1. CaZnOTe in P63mc, No. 186: SevenNet-0+D3(BJ) (machine-learned potential) shear modulus (VRH average) 21.68 GPa, Hill Young's modulus E_H 57.80 GPa, C11 86.44 GPa, C12 48.96 GPa, C13 41.04 GPa, C33 84.19 GPa